Si-terminated MnP-type RhSi(011) with Mo substituted for one Rh atom 0.8 Å below the surface, lattice parameters b < a < c / RPBE on rescaled rev-vdW-DF2 geometries (remark: the same calculation in rev-vdW-DF2 missed its lab check on pure metals) / substitutional energy of Mo at the Rh site (μ_Mo and μ_Rh from the pure solids) 2.29 eV / energy of the impurity at this site relative to the same kind of site 3.3 Å deep (negative means more stable here) 0.39 eV
Cu substituting for one Si atom at a depth of 0.5 Å in Si-terminated tetragonal WSi2(112) / RPBE on rescaled rev-vdW-DF2 geometries (remark: the same calculation in rev-vdW-DF2 missed its lab check on pure metals) / substitutional energy of Cu at the Si site (μ_Cu and μ_Si from the pure solids) 0.22 eV / energy of the impurity at this site relative to the same kind of site 4.4 Å deep (negative means more stable here) -1.33 eV
Au on Ta's site in amorphous Ta50C25N25, mean over sites / r²SCAN (remark: not checked against measurements; a learned potential made the glass) / substitutional formation energy referenced to bulk Au and bulk Ta 2.68 eV
ferromagnetic Ni(100) with one Ni atom at a depth of 5.2 Å replaced by O, structural relaxation displaces oxygen from the site / RPBE on rescaled rev-vdW-DF2 geometries (remark: the same calculation in rev-vdW-DF2 missed its lab check on pure metals) / substitutional defect formation energy E_f (μ_O from gas-phase H2O minus H2, μ_Ni from the ferromagnetic elemental solid) 3.30 eV
Cu in place of one Ta atom 4.0 Å below the Al-terminated Al3Ta(110) surface / BEEF-vdW on rescaled rev-vdW-DF2 geometries (remark: the same calculation in rev-vdW-DF2 missed its lab check on pure metals) / substitutional energy of Cu at the Ta site (μ_Cu and μ_Ta from the pure solids) 1.52 eV
I in place of one Si atom 0.3 Å below the Ni/Si-terminated NiSi(111) surface, axes b < a < c, I relaxes off the site / BEEF-vdW on rescaled rev-vdW-DF2 geometries (remark: the same calculation in rev-vdW-DF2 missed its lab check on pure metals) / I-for-Si substitutional energy with μ(I) = E(HI, gas) − ½E(H2, gas) and μ(Si) = E(solid Si) per atom -0.59 eV / energy of the impurity at this site relative to the same kind of site 4.9 Å deep (negative means more stable here) -4.09 eV
Ru(10-10) with one Ru atom 4.6 Å below the surface replaced by O, structural relaxation displaces oxygen from the site / BEEF-vdW on rescaled rev-vdW-DF2 geometries (remark: the same calculation in rev-vdW-DF2 missed its lab check on pure metals) / incorporation energy of O in place of Ru (vs. gaseous H2O less H2 for O, crystalline Ru for the removed atom) 3.80 eV
one tin atom incorporated in delta-phase Ni2Si at the nickel lattice site 4.4 Å below the (100) surface terminated by nickel, lattice parameters b < a < c / RPBE on rescaled rev-vdW-DF2 geometries (remark: the same calculation in rev-vdW-DF2 missed its lab check on pure metals; the clean slab may be magnetic) / substitution energy (Sn taken from solid α-Sn, Ni returned to ferromagnetic solid Ni) 3.04 eV
substitutional Ag at a top-layer Si site of the Si-terminated IrSi(011) surface, lattice parameters b < a < c / rev-vdW-DF2 (remark: this method missed its lab check on pure metals) / substitutional energy of Ag at the Si site (μ_Ag and μ_Si from the pure solids) 1.89 eV
Zr_W in a-WN, mean value over the sites sampled / r²SCAN (remark: not checked against measurements; a learned potential made the glass) / substitutional formation energy referenced to bulk Zr and bulk W -2.71 eV
substitutional P at a lattice site 4.5 Å below the stepped Rh(211) surface / BEEF-vdW on rescaled rev-vdW-DF2 geometries (remark: the same calculation in rev-vdW-DF2 missed its lab check on pure metals) / P-on-Rh defect formation energy E_f (chemical potentials: gas-phase PH3 − 3/2 H2 for P, elemental solid for Rh) -0.24 eV
Ir(111) with one Ir atom 4.4 Å below the surface replaced by Ti / BEEF-vdW on rescaled rev-vdW-DF2 geometries (remark: the same calculation in rev-vdW-DF2 missed its lab check on pure metals) / substitutional energy of Ti at the Ir site (μ_Ti and μ_Ir from the pure solids) -2.61 eV